Within HSE06, Y 3d5/2 core electrons in tetragonal yttrium dicarbide is found to have a binding energy relative to the Fermi level of 155.49 eV.
Within r²SCAN, Ir 4f core electrons in orthorhombic La3MgIr2 (space group Ibam) (reference: iridium, in space group 225) is found to have a binding energy relative to the Fermi level of 59.70 eV, a core-level shift of -1.10 eV, a core-level shift excluding final-state screening of -1.47 eV and a core-level shift due to final-state effects of 0.38 eV.
Ba 3d5/2 core electrons in rhombohedral BaCa2Al9 (space group R-3m) was studied in HSE06, where its binding energy relative to the Fermi level equals 775.01 eV.
Within r²SCAN, O 1s core electrons in tetragonal Ba2Nb5O9 (space group P4/mmm) (reference: IrO2, in space group 136) is found to have a binding energy relative to the Fermi level of 530.87 eV, a core-level shift of 0.87 eV, a core-level shift excluding final-state screening of 0.21 eV and a core-level shift due to final-state effects of 0.67 eV.
Within r²SCAN, the O 1s core level of VO2(M1) (space group P21/c) (reference: IrO2, in space group 136) is found to have a binding energy relative to the Fermi level of 528.88 eV, a core-level shift of -1.12 eV, a core-level shift excluding final-state screening of -1.42 eV and a core-level shift due to final-state effects of 0.30 eV.
Within r²SCAN, the Al 2p core level of V3Al (space group Pm-3n) (reference: aluminium, in space group 225) is found to have a binding energy relative to the Fermi level of 70.96 eV, a core-level shift of -1.74 eV, a core-level shift excluding final-state screening of -2.01 eV and a core-level shift due to final-state effects of 0.27 eV.
Te 3d core electrons in monoclinic PtAuTe3 (space group P2_1/m) (reference: NiTe2, in space group 164) was studied in r²SCAN, where its binding energy relative to the Fermi level equals 572.58 eV, its core-level shift equals -0.04 eV, its core-level shift excluding final-state screening equals -0.19 eV and its core-level shift due to final-state effects equals 0.15 eV.
Cr 2p core electrons in A15 Cr3Ir (reference: chromium, in space group 229) was studied in r²SCAN, where its binding energy relative to the Fermi level equals 573.42 eV, its core-level shift equals -0.84 eV, its core-level shift excluding final-state screening equals -0.72 eV and its core-level shift due to final-state effects equals -0.11 eV.